compound & symmetry & system & functional & remark & result \\
\hline
ordered Sn0.125Ge0.25Si0.625 & Pmm2 & (100) biaxial strain, ε = -3.6% & PBEsol & - & strain energy 29.46 meV/atom; direction-averaged in-plane stress σip (positive for tension) -5.780 GPa \\
H1 Li1 Se1 & Cc & +1.6% axial strain in the [001] direction & PET-OMat-S (machine-learned potential) & without LO-TO splitting & top zone-centre optical mode 2294 cm-1 \\
As5 Ga6 Sb1 & Cm & - & r2SCAN & - & softest optical mode frequency at q = 0 (negative if unstable) 53.08 cm-1 \\
N2SeS2O2 & C2/c & - & LDA & - & softest optical mode frequency at q = 0 (negative if unstable) 45.52 cm-1 \\